Simulation summary

According to DFT (PBEsol), NiFe2 in Fm-3m has a heat of formation of 0.56 eV/atom.

According to MACE-MPA-0 (machine-learned potential), CdPtAgGa in F-43m has a heat of formation of -0.12 eV/atom.

At the PET-OMat-S (machine-learned potential) level, TiV3Co4Si4 in Pm shows a heat of formation of -0.65 eV/atom.

According to vdW-DF2, Ag2PbO2 in C2/c has a heat of formation of -0.77 eV/atom.

According to DFT (PBEsol), rhombohedral ordered Ta0.25Nb0.75P in R-3m, No. 166 has a heat of formation of -0.65 eV/atom.

According to TPSS, tetragonal thallium monoselenide in I4/mcm, No. 140 (remark: doubtful: it includes the strain energy of another functional's geometry) has a heat of formation of -0.27 eV/atom. In the lab, TlSe (tetragonal, I4/mcm) shows a formation enthalpy of -61.1 kJ/mol (298 K).

At the DFT (PBE) level, CaSrZr2O6 in P4/mmm (remark: doubtful: it includes the strain energy of another functional's geometry) shows a heat of formation of -3.19 eV/atom.

According to SevenNet-l3i5 (machine-learned potential), cubic O6 Sn1 Sr1 Ti1 Zr1 in F-43m, No. 216 has a heat of formation of -2.70 eV/atom.